| formula | case | method | remark | result |
|---|---|---|---|---|
| H2PO4⁻-assisted hydrolysis of the Si–O bond in Si(OH)2F-OSiH3 (SiO2 cluster model) in aqueous solution | 3 additional explicit water molecules, 1 M etchant, associative pathway, not the lowest path found | PBE0-D3(BJ)/SMD//B3LYP-D4 | this method missed its lab check | ΔG‡ at 25 °C (maximum rise in G from the reactants or any prior minimum) 60.4 kJ mol⁻¹ |
| the aqueous cleavage of the Ge-Ge bond of GeH3-GeH3 (a cluster model of germanium) by HF2⁻ | 3 further explicit waters, etchant at 1 mol/L, direct path with no adduct | ωB97M-V/SMD//B3LYP-D4 | this method missed its lab check; rough, as its top isn't a saddle; ωB97M-V's barriers for Ge and SiGe are far above those from measured etch rates | ΔG‡ at 25 °C (maximum rise in G from the reactants or any prior minimum) 145.1 kJ mol⁻¹; log₁₀(k_TST/s⁻¹) per bond (25 °C, [etchant] = 1 M) -12.6; base-10 logarithm of the second-order rate constant per bond in L/(mol·s) from the Eyring equation at 25 °C and infinite dilution -12.6 |